Computed values

## zinc blende AlN with C on 4.17% of the anion sites and O on 4.17% of the anion sites, stress-free, Al48C2N44O2 cell
PBEsol results
remark: not checked against measurements
relative energy with respect to the wurtzite phase: 45.1 meV per formula unit

## reaction Ru(cymene)(tmm)* → Ru(cymene)* + tmm* on Ru(0001) precovered with 5.0 H per nm², 1.59 nm² cell, cymene: p-cymene, tmm: trimethylenemethane
rev-vdW-DF2 results
remark: the search may have missed a lower arrangement of the layer; DFT didn't follow the whole path
TS Ru···C distance (bond cleavage): 2.16 angstrom
rigid-slab imaginary frequency at the first-order saddle point, given as a positive number: 235 cm-1
net charge on the adsorbate at the saddle point (Bader partitioning): 0.12 e
ZPE correction to Ea,fwd: -0.14 eV

## As on Ga's site with added H near the interface of Al2O3 on cation-terminated In0.5Ga0.5As(001), 9.3 Å into the In0.5Ga0.5As from interface 2, the lower cation-terminated (001) face of In0.5Ga0.5As against Al2O3
HSE06 results
remark: one site in one model
total spin magnetisation in charge state -1: 0.00 μB

## hydroxylated α-Al2O3(0001) with 15.3 bridging OH per nm², reaction O-H* + O-Zr(OH)3* → (O)2Zr(OH)2* + H2O (condensation; following O-H* + ZrCl4 → O-ZrCl3* + HCl and then O-ZrCl3* + H2O → O-ZrCl2(OH)* + HCl and then O-ZrCl2(OH)* + H2O → O-ZrCl(OH)2* + HCl and then O-ZrCl(OH)2* + H2O → O-Zr(OH)3* + HCl; the grafted Zr is bonded to one O and two OH of the surface), 1.37 nm² surface cell
transition-state theory on rev-vdW-DF2//r²SCAN+rVV10 results
remark: not checked against measurements; the products lie above the transition state
log₁₀(k/s⁻¹) for barrier crossing at 100 °C: 6.0
log₁₀(k/s⁻¹) for barrier crossing at 200 °C: 7.5
log₁₀(k/s⁻¹) for barrier crossing at 300 °C: 8.6
log₁₀(k/s⁻¹) for barrier crossing at 400 °C: 9.3

## aqueous Si(CH3)(NH2)2-NHSiH3 + H3PO4 + H3O⁺ reaction (Si–N cleavage, SiCN cluster model), 3 extra explicit H2O, [preassociated etchant] = 1 M, associative mechanism
ωB97M-V/C-PCM//B3LYP-D4 results
remark: this method missed its lab check; the change with temperature is unreliable; probably overstates the barrier, as another protonated group would leave first; ωB97M-V's Si-N barriers are far below those from measured etch rates
log10(k_Eyring/s⁻¹) per bond at 80 °C with 1 mol/L pre-associated etchant: 3.3
log10(k_Eyring/s⁻¹) per bond at 160 °C with 1 mol/L pre-associated etchant: 5.1

## amorphous In-Ga oxide (In:Ga = 1:5), O atom (of a hydroxyl; neighbours Ga at 1.93 Å (which has 4 O), In at 2.16 Å (6 O); H at 0.979 Å; 0.98 Å from the defect) at interstitial H (charge -1; as a hydroxyl; nearest metals In at 2.5 Å, Ga at 2.6 Å, Ga at 2.6 Å, In at 3.0 Å and Ga at 3.2 Å)
HSE06 on r²SCAN geometries results
remark: such values missed their lab check; a learned potential made the glass; metals trap two of the electrons, and in HSE06 such forms are almost never as stable as charge +1
C_Q (e²qQ/h) of ¹⁷O: 6.59 MHz
EFG asymmetry parameter η: 0.64

## clean NiAl(110), N atom (bonded to 2 H and C, and to Al of the surface) of intact adsorbed EtNH2, surface concentration Γ = 1.08 nm⁻²
r²SCAN on r²SCAN+rVV10 geometries results
Q_Bader of N (ground state): -1.35 e
final-state Bader charge of N, including the core-hole charge: -1.37 e
extra electrons in the adsorbate's Bader volumes with the core hole relative to the ground state (overestimate of charge transfer): 0.36

## HfO2 (polar orthorhombic Pca2₁) doped with Pr on 18.8% of the cation sublattice and charge-balanced by vacancies on 4.69% of O sites, 0 GPa, Hf26Pr6O61 quasirandom supercell, single configuration
r²SCAN+rVV10 results
remark: the polar phase is strongly distorted
unit-cell volume per cation site: 34.93 Å^3
mean polar shift of the anions from ideal fluorite positions: 0.201 angstrom